First-principles data

r²SCAN run on Ta₇Cr [R3̄m] finished: bulk modulus = 185 GPa
r²SCAN run on Ca₁₂Be₁₇O₂₉ [F4̄3m] finished: bulk modulus = 113 GPa
r²SCAN run on CaHf3N4 [C2/m] finished: bulk modulus = 231 GPa
r²SCAN run on BaCaAg [P2₁/c] finished: bulk modulus = 20 GPa
r²SCAN run on Y₂IrO₆ [P2₁/c] finished: bulk modulus = 68 GPa
r²SCAN+rVV10 run on hcp zinc metal finished: bulk modulus = 88 GPa; vs measured: bulk modulus 57 GPa (298 K)
r²SCAN run on Y₆Tl₂N [Fm3̄m] finished: bulk modulus = 64 GPa
r²SCAN run on alpha-calcium digermanide finished: bulk modulus = 57 GPa
r²SCAN run on Y₅Ru₂O₁₂ [C2/m] finished: bulk modulus = 167 GPa
r²SCAN run on Cs₂PaF₇ [C2/c] finished: bulk modulus = 35 GPa
r²SCAN run on Ni₈Pd₃As₄ [Fm3̄m] finished: bulk modulus = 192 GPa
r²SCAN+U run on CoMnV4O12 [C2] finished: bulk modulus = 59 GPa